[HSE06] PtAu2 [I4/mmm], neutral Au interstitial, 27-atom cell, Pt-rich (remark: doubtful: it includes the strain energy of another functional's geometry): E_form = 6.12 eV